Calculated properties

At the PBE level, AlAgCaLi (#216) (2.5 GPa) shows an atomic volume of 19.2 Å³/atom.
According to PBE, FeAgC2O6 (#148) (-1% uniaxial deformation along [0001]) (remark: not the ground state) has a lowest zone-centre optic mode frequency (negative when imaginary) of 95.01 cm⁻¹.